DFT results

| compound | system | functional | remark | result |
|---|---|---|---|---|
| bare Cu(111) slab | MoO2Cl2 adsorbed on a full inhibitor layer of acetic acid (bound by AcOH → C2H3O2* + ½ H2; 6.7 per nm²), less one molecule per cell,, cell footprint 1.48 nm² | transition-state theory on optB88-vdW//r2SCAN+rVV10 | not checked against measurements; a small barrier may precede the bound state; the inhibitors move aside, over an unknown barrier; with estimated vibrations | Arrhenius E_des for intact molecular desorption at 400 °C 1.11 eV; common logarithm of k_des in s⁻¹ for the molecularly adsorbed species leaving intact at 250 °C 6.7; common logarithm of k_des in s⁻¹ for the molecularly adsorbed species leaving intact at 400 °C 9.1; common logarithm of k_des in s⁻¹ for the molecularly adsorbed species leaving intact at 550 °C 10.6 |
| bare Ru(0001) slab | reaction [C5H14NSi]* + Cu(hfac)2 → hfac* + [C5H14NSi]Cu(hfac)* (Cu(hfac)2 = bis(hexafluoroacetylacetonato)copper) at a full inhibitor layer of (dimethylamino)trimethylsilane (bound by SiMe3(NMe2) → SiC5H14N* + ½ H2; 1.9 per nm²), cell footprint 1.57 nm² | rev-vdW-DF2//r2SCAN+rVV10 | not checked against measurements; from a constrained structure, not a true saddle; the adsorbed precursor is ionized, so this holds only at about one per cell | reaction barrier from the adsorbed state 1.12 eV |
| bare W(110) slab | MoCl5 adsorbed on a full inhibitor layer of phenylphosphonic acid (bound by PhPO3H2 → PC6H6O3* + ½ H2; 2.0 per nm²), less one molecule per cell,, cell footprint 1.48 nm² | optB88-vdW//r2SCAN+rVV10 | not checked against measurements | molecular adsorption energy, E(surface + molecule) − E(surface) − E(molecule) -6.06 eV |
| clean distorted cubic-phase TaN(100) | reaction aniline → C6H6N* + H* (by C-H scission, on the surface's metal atoms), at a gas pressure of 10 Pa, in a 1.54 nm² simulation cell | transition-state theory on r2SCAN+rVV10 | this method missed its lab check on sticking probabilities; a structure isn't fully relaxed; assumes that the H is carried off; its electronic state is in doubt; the ideal slab's distortion is peculiar to this cell | log10 of the net rate per site in s⁻¹ at 150 °C, ignoring competing reactions -1.1; log10 of the net rate per site in s⁻¹ at 250 °C, ignoring competing reactions 1.7; log10 of the net rate per site in s⁻¹ at 350 °C, ignoring competing reactions 3.5; log10 of the net rate per site in s⁻¹ at 450 °C, ignoring competing reactions 4.2 |